{"compound": "CuBSSe", "space_group": "Cc", "method": "DFT (r2SCAN)", "calculated minimum direct band gap [eV]": 1.649}
{"compound": "wurtzite beryllium telluride", "system": "+1.5% (11-20) biaxial strain", "method": "hybrid DFT (HSE06)", "V/N [Å³ per atom]": 22.8}
{"compound": "Ru2LaAlGe2", "space_group": "P4mm, no. 99", "method": "r²SCAN+rVV10", "heat of formation [eV/atom]": -0.49}
{"compound": "LuK3BrCl5", "space_group": "P1, no. 1", "method": "HLE17", "calculated minimum direct band gap [eV]": 6.524}